| Compound | Space group | Case | Theory | Remark | Result |
|---|---|---|---|---|---|
| Ce2In | P6_3/mmc, no. 194 | - | r2SCAN+rVV10 | the magnetic order is undecided | maximum on-site magnetic moment 1.38 μB |
| Ti3PtN (11-20) surface | R-3c, no. 167 | - | DFT (r2SCAN) | - | work function Φ 2.82 eV |
| NiAs-type NbS | - | - | r2SCAN+rVV10 | - | modulus of elasticity in shear 105 GPa; Young modulus 266 GPa |
| Fe5Ni7 (100) surface | P4/mmm, no. 123 | - | DFT (r2SCAN) | - | surface formation energy 2.59 J/m² |
| Ag2PbP2O7 | P-1, no. 2 | - | DFT (r2SCAN) | - | modulus of elasticity in shear 11 GPa; Young modulus 31 GPa |
| Li6Ba2Mg | C2/m, no. 12 | - | r2SCAN+rVV10 | - | calculated E_gap 0.00 eV |
| RbZnScTe3 | Cmcm | neutral Zn vacancy, Zn-rich | r2SCAN+rVV10 | - | defect formation enthalpy ΔHf 2.13 eV |
| Cu3(AsO4)2 | P-1, no. 2 | - | DFT (r2SCAN) | - | B0 68 GPa |
| Ta2Rh5Ga | Pbam, no. 55 | - | DFT (r2SCAN) | - | modulus of elasticity in shear 118 GPa; Young modulus 307 GPa |
| Ba7PbAl16O32 | P3, no. 143 | - | r2SCAN0 | - | high-frequency relative permittivity 2.76; lowest optical phonon frequency at Γ 40 cm⁻¹; highest phonon frequency at Γ with the non-analytical term correction 969 cm⁻¹ |
| Bi12In20TeSe47 | P1, no. 1 | - | HSEsol | - | V/N 28.6 Å³/atom |
| Sr2NiGa | R3m, no. 160 | - | DFT (r2SCAN) | - | V/N 31.9 Å³/atom |
| HfGeO4 | I41/a | (001) surface | DFT (r2SCAN) | - | ΔE_ads of undissociated H2 at the r²SCAN level -0.08 eV |
| Ni2VGa | Fm-3m, no. 225 | F in an interstitial position | DFT (r2SCAN) | - | partial atomic volume of a single added F atom 20.6 Å³; change in total magnetic moment of the cell on adding one F atom 3.33 μB |
| Zn4CrSn3P16O48 | P1, no. 1 | - | hybrid DFT (HSE06) | - | calculated Eg (direct) 4.00 eV |
| LiPdSn2 | Fm-3m | - | r2SCAN+rVV10 | - | V/N 18.8 Å³/atom |